First-principles data

Pd₂P₂O₇ (palladium pyrophosphate) (C2/c, monoclinic), (100) slab, top layer a half layer of Pd, then O, from the bulk band edges
functional: HSE06
CBM depth below vacuum: 4.4 eV

Ba3SiI2 (Fddd), (111) surface, ending in Ba over I, from the bulk band edges
functional: r2SCAN+rVV10
CBM depth below vacuum: 2.2 eV

(010)-oriented NiVO₃ surface (P1̄, triclinic), top layer O, then Ni, from the bulk band edges
functional: r2SCAN+U
CBM depth below vacuum: 4.3 eV

(001)-oriented AgPdRhO₄ surface (Imma, orthorhombic), top layer 2 O, then 2 Rh, from the bulk band edges
functional: r²SCAN
CBM depth below vacuum: 5.0 eV